Calculated properties

Q: What does r2SCAN+rVV10 give for the (110) surface of YAl [Pm-3m] (12.6 Å film)?
A: The workfunction is 3.6 eV.

Task: estimate the GGA-PBEsol result for a (001)-oriented surface of CeGaO3 (cerium gallate) [#62] (film thickness 5.4 Å).
Answer: workfunction 2.4 eV

Q: What does HSE give for a URh2Ge2(100) slab [#129] (film thickness 4.1 Å) (remark: not the ground state; doubtful)?
A: The workfunction is 3.8 eV.

Task: estimate the HISS result for a Ti6PtTe2(10-10) slab [#189] (film thickness 12.5 Å).
Answer: workfunction 3.9 eV

Task: estimate the r²SCAN result for the (10-10) surface of Y3Rh2PdIn3 [P-62m] (6.5 Å film).
Answer: workfunction 3.2 eV

Task: estimate the r2SCAN+rVV10 result for an YRhZn(10-10) slab [#189] (film thickness 18.3 Å).
Answer: workfunction 3.1 eV

Task: estimate the v2-sregTM result for a Sr2CaAu(010) slab [#62] (film thickness 5.2 Å).
Answer: workfunction 2.5 eV

Q: What does HSE give for a Ba4LaO5(100) slab [#79] (film thickness 4.3 Å)?
A: The workfunction is 1.9 eV.

Q: What does GGA-PBEsol give for a MgSc2Ir(110) slab [#225] (film thickness 9.4 Å)?
A: The workfunction is 4.0 eV.

Q: What does HSE give for a slab model of the (001) surface of MnAl2Ge (thickness t ≈ 8 Å (ordered-cell indices), In substitution at the outermost Al sites) (remark: doubtful)?
A: The workfunction is 4.1 eV.

Q: What does SOGGA give for a Sr2AuCu(010) slab [#11] (film thickness 8.9 Å)?
A: The workfunction is 2.8 eV.

Task: estimate the OFR2 result for a Mg4ZnIn5(001) slab [#2] (film thickness 13.5 Å).
Answer: workfunction 3.9 eV